Task: estimate the PBEsol on HSE06 geometries result for Cl at the C position paired with a Si vacancy defect in 4H-silicon carbide [P63mc, #186] (4H polytype, charge +2, spin 3/2, on the hexagonal site of Si and the quasi-cubic site of C, about Cs symmetry, nucleus: Cl with 3 Si at 2.29 to 2.34 Å, part of the defect, 3.04 Å from the atom with the most spin) (remark: a state with opposed spins is lower; the ground state is unsure).
Answer: quadrupolar coupling constant CQ of chlorine-35 11.5 MHz and atomic spin population (Voronoi partitioning) 0.070 electrons